HSE06 predicts that a hafnium disulfide(001) slab (#227) (12.8 Å thick) has a surface energy of 0.56 J/m².
PBEsol predicts that a Ca6Mg2N(111) slab (#225) (5.9 Å thick) has a surface energy of 0.59 J/m².